Simulation summary

crystal & symmetry & method & Cu-site μ$_{spin}$ magnitude (incl. SOC) [μB] \\
\hline
KTlCuBr4 & P21/m & r²SCAN+rVV10 & 0.42 \\